Simulation summary

r2SCAN+rVV10 run on atomic H adsorbed on bare Cu2O(111), coverage 0.81 per nm² (remark: distant slab atoms move, so it may depend on the cell's size; the surface is metastable, as it has a lower form) finished: shortest bond from adsorbate H to surface Cu = 1.51 Å
rev-vdW-DF2 run on atomic H adsorbed on Al-terminated θ-CuAl2(001) precovered with 13.7 O per nm², periodic surface cell of 1.46 square nanometres (remark: the surface itself rearranges; the layer rearranges into a lower form than its reference; the layer has a lower arrangement that the search missed; may include a further rebuilding of the surface) finished: shortest bond from adsorbate H to surface Cu = 1.62 Å, shortest bond from adsorbate H to surface Al = 1.80 Å
r2SCAN+rVV10 run on Hf(MeCp)2Me(OMe) adsorbed on bare Cu(111), molecular adsorption, coverage 0.67 nm⁻² finished: shortest bond from adsorbate H to surface Cu = 1.97 Å, largest change in Hf-C bond length on adsorption = 0.024 Å, largest change in C-H bond length on adsorption = 0.017 Å